Calculated properties

Cs2AuBi in Cmcm, no. 63 by DFT (r2SCAN) → G_Hill 4.12 GPa, aggregate Young's modulus Y (VRH) 11.14 GPa, Hill-averaged Poisson ratio 0.354, longitudinal sound velocity v_l (polycrystalline) 1.706 km s⁻¹, shear sound speed (polycrystalline) 0.812 km s⁻¹
FePdSb in P4/nmm, no. 129, spins parallel by DFT (LDA) → largest local magnetic moment (spin contribution) 1.903 Bohr magnetons